DFT results

* SiOCH model surface of methylated a-SiO$_2$ (2.8 Si-CH$_3$/nm², 1.4 OH/nm²), butanoic acid adsorbed, 1.45 nm² supercell: ωB97M-V//r2SCAN+rVV10 (remark: not checked against measurements; one patch of a glass that a learned potential made; the slab may have a lower form) energy change on adsorption of the intact molecule (negative if bound) -0.97 eV
* the aqueous oxidation of the Ge-Si bond of GeH3-SiH3 (a cluster model of SiGe) by peracetic acid, 3 further explicit waters, etchant at 1 mol/L, one-step oxidation: LC-ωPBE-D3(BJ)/SMD//B3LYP-D4 (remark: this method missed its lab check; the change with temperature is unreliable; ωB97M-V's barriers for Ge and SiGe are far above those from measured etch rates) log10 of the reaction rate per bond in 1/s from the Eyring equation at 80 °C with 1 M etchant -8.0
* a shorted capacitor of tetragonal (P4mm) KNbO3 (001) between Co-ended CoAl(001) electrodes, 17 cation planes thick, ending in NbO2, CsCl-type CoAl strained to fit the film, abrupt single-domain model: RPBE on r2SCAN+rVV10 geometries (remark: the same calculation in HSE06 missed its lab check; sensitive to the k-mesh; carriers spilled into the film in r2SCAN+rVV10, so barriers and fields reflect a pinned band edge, not the interface) n-type Schottky barrier with polarisation pointing away from the interface 0.37 eV, electron SBH at the interface on the head side of the polarization vector -0.37 eV, hole Schottky barrier height with polarization pointing away from the interface 1.27 eV, depth of the valence-band maximum below the electrode Fermi level (P toward the interface) 2.01 eV
* dimer-reconstructed Si(100)-(2×1) surface with each dimer atom capped by one H, etch step (*Si)2(*SiH)SiH + HF(g) + H2O(g) → (*Si)2(*SiH)SiF + H2(g) + H2O(g) (HF replacing H, with H2O as the proton's relay), 1.18 nm² surface cell: r2SCAN+rVV10 (remark: not checked against measurements) total adsorption energy of both molecules before reaction, negative if bound -0.77 eV, energy change of reaction, separated reactants to products after desorption -1.02 eV, ΔE$_{rxn}$ (separated reactants → adsorbed products, before desorption) -1.42 eV, desorption energy (E$_{des}$) of both product molecules 0.39 eV
* O-deficient, Y-doped monoclinic HfO$_2$ (P21/c), 6.25% of cation sites holding Y and 1.56% of O sites empty for charge neutrality, in-plane lattice fixed to the polar phase's (111) plane at +1% biaxial strain, most stable orientation of this phase, one Hf$_{30}$Y$_2$O$_{63}$ special quasirandom structure: r2SCAN+rVV10 Z*(Y), mean 3.97 e, Z*(Hf), mean 5.13 e, Z*(O), mean -2.57 e
* α-TeO$_2$ (P4$_1$2$_1$2), P$_{Te}$ center: r2SCAN with HSE06 band edges (remark: a charge may not be stable; such peaks were too low in GaN; this method missed its lab check on levels) PL peak position for radiative hole capture by the -1 charge state 1.69 eV
* (01-12) facet of InF$_3$, ligand transfer F* + SiCl4 → Cl* + SiFCl3, which hands Cl to a top In atom (originally bonded to 6 F), 1.17 nm² surface cell: transition-state theory on HSE06-D3(BJ)//r2SCAN+rVV10 (remark: r2SCAN+rVV10 missed its lab check on barriers) log10 of the reaction rate per free site (s⁻¹) from the gas at 1 Torr and 150 °C 1.6, log10 of the reaction rate per free site (s⁻¹) from the gas at 1 Torr and 250 °C 1.6, log10 of the reaction rate per free site (s⁻¹) from the gas at 1 Torr and 350 °C 1.6, log10 of the first-order rate constant in s⁻¹ for reaction of the adsorbed reactant at 150 °C 7.7, log10 of the first-order rate constant in s⁻¹ for reaction of the adsorbed reactant at 250 °C 8.6, log10 of the first-order rate constant in s⁻¹ for reaction of the adsorbed reactant at 350 °C 9.2
* rutile TiO2 with 2 Al for Ti and 1 O vacancy in 8 formula units, lowest arrangement found, (110) film strained 50% of the way to the lattice of SnO2, space group Cm, the ideal rutile cell's axes a ≤ b, single domain at 0 K and fixed strain: LDA (remark: the same calculation in r2SCAN+rVV10 missed its lab check; functionals disagree on whether it's polar; the cell is polar, so this may be a frozen ferroelectric's response; undoped rutile TiO2 comes out much too soft) minimum principal static relative permittivity 32.3, intermediate principal component of the diagonalized static dielectric tensor 70.7, maximum static dielectric eigenvalue ε$_{max}$ 108
* gaseous GeCl2(thf), name: dichloro(tetrahydrofuran)germanium: binary-encounter-Bethe (BEB) theory on Hartree-Fock orbitals with an ωB97M-V threshold (remark: not checked against measurements) Maxwellian EII rate coefficient at kT_e = 2 eV 4.8e-16 m³/s, Maxwellian EII rate coefficient at kT_e = 3 eV 4e-15 m³/s, Maxwellian EII rate coefficient at kT_e = 5 eV 2.6e-14 m³/s, Maxwellian EII rate coefficient at kT_e = 10 eV 1.4e-13 m³/s
* C in place of one N atom in the top plane of the N-terminated ε-TaN(10-11) surface: r2SCAN+rVV10 on rescaled rev-vdW-DF2 geometries (remark: the same calculation in rev-vdW-DF2 missed its lab check on pure metals) substitution energy (C taken from gaseous CH4 minus 2 H2, N returned to gaseous NH3 minus 3/2 H2) 2.86 eV
* asymmetric 68° grain boundary (6 1 -13)/(-6 5 -7) in D022 Al3Ti: r²SCAN ΔV/A 0.34 Å, d$_{min}$(Al-Al) 2.46 Å, shortest Al–Ti interatomic distance 2.57 Å, d$_{min}$(Ti-Ti) 2.85 Å
* amorphous InGaZnO$_4$ with a low mass density of 5.24 g cm⁻³, Zn atom (bonded to 5 O; 2.59 Å from the defect) at interstitial H (charge -1; as a hydroxyl; nearest metals Zn at 2.3 Å, Zn at 2.6 Å, In at 2.9 Å, In at 3.0 Å and In at 3.3 Å): r²SCAN (remark: such values missed their lab check; a learned potential made the glass; metals trap two of the electrons, and in HSE06 such forms are almost never as stable as charge +1) C_Q(⁶⁷Zn) -14.5 MHz, η (EFG) 0.79
* amorphous In-Zn oxide (In:Zn = 1:2), O atom (neighbours Zn at 2.04 Å (which has 4 O), Zn at 2.08 Å (4 O), In at 2.19 Å (4 O), In at 2.20 Å (6 O); 2.49 Å from the defect) at an O vacancy (charge +2; the missing O was bonded to 4 In; nearest metals In at 2.4 Å, In at 2.4 Å, In at 2.5 Å, In at 2.7 Å and Zn at 3.0 Å): HSE06 ΔSCF on r2SCAN geometries (remark: not checked against measurements; a learned potential made the glass; the structure isn't a minimum in HSE06; without the cell's charged background, about 0.2 eV higher per unit of positive charge) ΔBE(O 1s) relative to the O mean in the defect-free film 0.26 eV
* AlN(0001) with 3/4 ML NH$_2$ and 1/4 ML NH$_3$ on the top-layer Al atoms, reaction N-H* + Hf(NO3)4 → N-Hf(NO3)3* + HNO3, supercell area 1.00 nm², p$_{gas}$ = 10 Pa: transition-state theory on optB88-vdW//r2SCAN+rVV10 (remark: r2SCAN+rVV10 missed its lab check on sticking probabilities; a higher saddle may lie on the way; an upper limit; the adsorbed molecule has a nearly broken bond; the polar slab has an unscreened field) log10 of the net rate per site in s⁻¹ at 150 °C, for this reaction in the absence of competing ones -13.2, log10 of the net rate per site in s⁻¹ at 250 °C, for this reaction in the absence of competing ones -11.2, log10 of the net rate per site in s⁻¹ at 350 °C, for this reaction in the absence of competing ones -9.7, log10 of the net rate per site in s⁻¹ at 450 °C, for this reaction in the absence of competing ones -8.7
* gaseous PGMEA, name: 1-methoxy-2-propyl acetate: binary-encounter-Bethe (BEB) theory on Hartree-Fock orbitals with an ωB97M-V threshold (remark: not checked against measurements) Maxwellian EII rate coefficient at kT_e = 2 eV 1.9e-16 m³/s, Maxwellian EII rate coefficient at kT_e = 3 eV 1.9e-15 m³/s, Maxwellian EII rate coefficient at kT_e = 5 eV 1.6e-14 m³/s, Maxwellian EII rate coefficient at kT_e = 10 eV 1e-13 m³/s
* coherent epitaxial Re layer on the clean WC(0001) surface with W as the outermost substrate layer: RPBE (remark: the same calculation in r2SCAN+rVV10 missed its lab check on wetting) ΔE per atom for adding monolayer 1 from unstrained bulk metal (< 0 for wetting) 0.40 eV, formation energy per atom of monolayer 2 relative to the unstrained bulk metal -0.35 eV, formation energy per atom of monolayer 3 relative to the unstrained bulk metal 0.25 eV, difference in surface energy between the 1 ML-covered and clean substrate, film atoms referenced to the bulk metal 0.87 J/m^2, E$_b$(1 ML) = (E$_{slab}$ + N E$_{atom}$ − E$_{ML}$/slab)/N 6.65 eV
* monoclinic HfO$_2$, Mo$_{Hf}$ center, charge 0, spin 1, about C1 symmetry, nucleus: O with 3 Hf at 2.16 to 2.24 Å and 1 Mo at 2.19 Å, 2.19 Å from the atom with the most spin: HSE principal component of A(¹⁷O) with the smallest absolute value 0.45 MHz, intermediate-magnitude principal value of the ¹⁷O hyperfine tensor -1.30 MHz, principal component of A(¹⁷O) with the largest absolute value 5.44 MHz, core-polarization contribution to the ¹⁷O isotropic hyperfine coupling constant -0.03 MHz
* H-occupied O vacancy in amorphous In-Zn oxide with In:Zn = 1:1, averaged across sites: HSE06 + transition-state theory with r2SCAN prefactors (remark: a learned potential made the glass; not checked against measurements; only 9 of 21 sites gave a value; in r2SCAN it would probably ionise first at some sites) log10(rate/s⁻¹) at T = 100 °C, metal-bound H hopping to another metal by the lowest-barrier path, charge +1 -5.4, log10(rate/s⁻¹) at T = 250 °C, metal-bound H hopping to another metal by the lowest-barrier path, charge +1 0.0, log10(rate/s⁻¹) at T = 400 °C, metal-bound H hopping to another metal by the lowest-barrier path, charge +1 3.0
* cubic Ag (Fm-3m), Sb_Ag at the ISF on the (111) plane: RPBE on rescaled r2SCAN geometries (VASP) (remark: not checked against measurements) E$_{seg}$ at the site nearest the fault plane, negative for binding -0.032 eV
* alpha-Al2O3 (R-3c), interstitial H, charge 0, spin 1/2, about S6 symmetry, nucleus: H with 2 Al at 1.93 Å and 6 O at 2.03 Å, part of the defect and with the most spin: HSE (remark: this charge is never the stable one) smallest-magnitude principal value of the ¹H hyperfine tensor 1412 MHz, ¹H A-tensor principal component of second-largest magnitude 1412 MHz, ¹H HFC A$_{zz}$ (principal value of largest magnitude) 1436 MHz
* Ru (hcp) sigma-7 (21-30)[0001] symmetric tilt boundary containing B, area per solute atom of 0.61 nm²: RPBE (remark: the same calculation in r2SCAN missed its lab check) minimum segregation energy over all sites, relative to an interstitial site in bulk Ru (negative if bound) -1.76 eV
* isolated He⁰–Hf⁰ atom pair, lowest-energy spin-unrestricted solution found: scalar-relativistic r2SCAN number of unpaired electrons (n$_α$ − n$_β$) at r = 1.4 Å 2, number of unpaired electrons (n$_α$ − n$_β$) at r = 1.5 Å 2, number of unpaired electrons (n$_α$ − n$_β$) at r = 1.6 Å 2, number of unpaired electrons (n$_α$ − n$_β$) at r = 1.8 Å 2, number of unpaired electrons (n$_α$ − n$_β$) at r = 2 Å 2, number of unpaired electrons (n$_α$ − n$_β$) at r = 2.2 Å 2
* wurtzite AlN with Ca on 8.33% of the cation sites and Si on 8.33% of the cation sites, (0001) film at +3% biaxial strain, one quasi-random Al40Ca4Si4N48 cell, uniform polarization reversal through the layered hexagonal structure: r2SCAN+rVV10 V‡ per cation site 19.54 Å^3, c/a (TS) 1.333, computed energy gap (at the transition state) 3.50 eV
* interstitial H in amorphous In-Ga-Zn-O with an In:Ga:Zn atomic ratio of 4:2:3, 168-atom model no. 6, E$_F$ = E$_{CBM}$, chemical potential from ½H$_2$: HISS (remark: a learned potential made the glass; the activation energy is too high, to judge by measurements; the highest saddle's energy is only estimated) ΔE$_f$(min) + ΔE$_m$(long-range) for charge state +1 0.43 eV
* aluminum substituting for silicon at the (211) twin boundary in C11b WSi$_2$, area per solute atom of 0.85 nm²: r²SCAN (remark: not checked against measurements) Rice-Wang change in work of separation per solute atom, solute left in its as-cleaved position (negative if embrittling) 0.78 eV, change in work of separation per unit area (solute left in its as-cleaved position) 0.15 J/m^2, solute segregation energy to the free surface of WSi$_2$, substitutional bulk reference, no migration to another surface site after cleavage (negative favours segregation) 0.14 eV
* isolated Sc⁰–Hg⁰ atom pair, head-on approach along the lowest potential curve found, at the stated c.m. energy: scalar-relativistic MP2 (remark: not checked against measurements) minimum interatomic separation R$_{min}$ in a collision at 1 eV 2.405 Å, minimum interatomic separation R$_{min}$ in a collision at 3 eV 2.102 Å, minimum interatomic separation R$_{min}$ in a collision at 10 eV 1.747 Å, minimum interatomic separation R$_{min}$ in a collision at 30 eV 1.439 Å, minimum interatomic separation R$_{min}$ in a collision at 100 eV 1.129 Å
* amorphous multicomponent oxide with In, Ga and Zn cations in a mole ratio of 2:1:1, O atom (bonded to 2 In, 1 Ga and 1 Zn; 3.72 Å from the defect) at an O vacancy (charge +2; the missing O was bonded to 3 In and 1 Zn; nearest metals In at 2.2 Å, In at 2.2 Å, In at 2.4 Å, Zn at 2.9 Å and In at 3.6 Å): HSE06 on r2SCAN geometries (remark: such values missed their lab check; a learned potential made the glass; includes a lasting rearrangement of the glass) nuclear quadrupole coupling constant C_Q of ¹⁷O 1.06 MHz
* a-Si$_3$N$_4$ with an areal density of 4.3 per nm² for NH$_2$ and 4.3 per nm² for NH, diethyl disulfide adsorbed, supercell area 1.16 nm², p$_{gas}$ = 10 Pa: transition-state theory on HSE06-D3(BJ)//r2SCAN+rVV10 (remark: not checked against measurements; one patch of a glass that a learned potential made; the slab has a lower form) log10 θ$_{eq}$ of the intact molecule at 250 °C, neglecting reactions -5.2
* clean Ge(001)-2×1, with its top layer of Si, reaction SiHCl3(g) → SiHCl2* + Cl* (dissociative adsorption; the two halves go to facing atoms of two dimer rows) at whichever two nearby dimer atoms give the lowest path (bare Si and bare Si), 2.56 nm² cell: transition-state theory on RPBE//r2SCAN+rVV10 (remark: r2SCAN+rVV10 missed its lab check on barriers; a barrierless path may exist) log10 of the reaction rate per free site in s⁻¹ from the gas at 1 Torr and 300 °C -6.1, log10 of the reaction rate per free site in s⁻¹ from the gas at 1 Torr and 400 °C -5.0, log10 of the reaction rate per free site in s⁻¹ from the gas at 1 Torr and 500 °C -4.2
* aqueous oxidation of the Si-Si bond of SiH3-SiH3 (a cluster model of silicon) by H2O2 with H3O⁺, 3 additional explicit water molecules, 1 M preassociated etchant, single-step oxidation: ωB97M-V/SMD//B3LYP-D4 (remark: this method missed its lab check) ΔE$_{el}$(separated reactants → reactant complex) -15.9 kJ mol⁻¹, electronic energy of the transition state relative to the separated reactants (2 Si-O bonds form, Si-Si breaks, O-O breaks and 3 H transfers) 98.7 kJ/mol, E$_{el}$(product complex) − E$_{el}$(separated reactants) -536.7 kJ mol⁻¹
* gaseous SbH2Et⁻, doublet, anion of: ethyldihydridoantimony: ωB97X-D3(BJ) (remark: the ion is at best metastable) zero point energy (ZPE) 2.020 eV
* e + CrO$_2$Cl(NH$_2$) → O + CrOCl(NH$_2$)+ + 2e (dissociative ionization, gas phase): B2GP-PLYP-D3(BJ)//ωB97X-D3(BJ) (remark: not checked against measurements; the double hybrid and the other functionals disagree) thermochemical threshold at 0 K 15.76 eV